Computed values

compound	theory	remark	ΔE_diss(0 K) [eV]
dissociation of gas-phase NClBr₂⁺ into NClBr⁺ and Br	ωB97M-V//ωB97X-D3(BJ)	not checked against measurements	1.68